DFT results

PBEsol gives the (11-20) surface of 2H-CuScO2 in P63/mmc (4.8 Å film) a conduction band minimum below the vacuum level of 2.17 eV.